compound  space group  case  functional  remark  result
CaAuIn  Pnma  Pb substituting for In, 25% Pb  r2SCAN  -  cell parameter a 7.452 Å; lattice constant b 4.687 Å; lattice constant c 8.355 Å; average distance from the dopant site to its 4 nearest neighbors 2.898 Å; relative change in volume per atom 1.915 %
Sc8P3Te3S  No. 166  neutral P-site vacancy, cell size N_atoms = 30  HSE06  -  near-Fermi-level density of states (DOS, window half-width ≈ 0.4 eV) 0.406 states/eV per atom
GeP  -  sheet  MS0  -  ionization energy 6.07 eV
KNaGeO3  No. 33  neutral Ge-site vacancy, cell size N_atoms = 48  PBEsol  -  calculated widest band gap in the vicinity of the Fermi level 1.646 eV; calculated E_gap (HOMO-LUMO) 0.883 eV
La2Mg5Si3  P4mm  -  MACE-MPA-0 (machine-learned potential)  -  V/N 22.8 Å³/atom
manganese cobalt germanide MnCoGe  No. 194  (10-10) face, thickness t = 7.0 Å  HISS  doubtful: it includes the strain energy of another functional's geometry  surface energy γ 1.18 J m-2
Sc4AsS2  No. 11  Ge-for-As substitution, substitution level 1/4  HSE06  -  near-Fermi-level density of states (DOS, window half-width ≈ 0.4 eV) 0.427 states/eV per atom
gallium phosphide  No. 136  Se-for-P substitution, substitution level 1/16  HSE06  doubtful: it includes the strain energy of another functional's geometry  substitution energy E_sub 0.88 eV